{"compound": "Mg2GeO4", "space_group": "R-3", "system": "neutral Mg vacancy (site 2 of 2), 42-atom cell", "method": "r2SCAN meta-GGA", "mean outward shift of the defect site's first shell of neighbours [Å]": 0.550, "largest shift of a host atom [Å]": 1.288}
{"compound": "Ca2LaRuO6", "space_group": "Pc", "method": "DFT (PBEsol)", "remark": "not the ground state", "largest spin moment on one atom [μB]": 1.649}
{"compound": "K2TlGaF6", "space_group": "R-3", "method": "r2SCAN meta-GGA", "lattice constant a [Å]": 6.395, "lattice constant c [Å]": 14.54}
{"compound": "Co2Ga2Ge", "space_group": "P-3m1", "system": "(10-10) surface plane, 13.7 Å film", "method": "HSE06 hybrid DFT", "remark": "doubtful: it includes the strain energy of another functional's geometry", "surface energy [J/m²]": 1.9}